DFT results

- Pt2Ni5Ga2 (space group C2/m): PET-OMat-S (machine-learned potential) Voigt–Reuss–Hill shear modulus 51.13 GPa, Young's modulus E in the Hill approximation 140.6 GPa, Poisson's ratio ν_H in the Hill approximation 0.375, longitudinal wave speed c_L in a polycrystal 4.610 km/s, polycrystalline shear wave velocity 2.059 km/s, θ_D^el 297.3 K
- AlB2PAs2 (space group Imm2): PET-OMAD-S (machine-learned potential) Voigt–Reuss–Hill shear modulus 74.94 GPa, Young's modulus E in the Hill approximation 183.9 GPa, Poisson's ratio ν_H in the Hill approximation 0.227, longitudinal wave speed c_L in a polycrystal 7.224 km/s, polycrystalline shear wave velocity 4.292 km/s, θ_D^el 566.2 K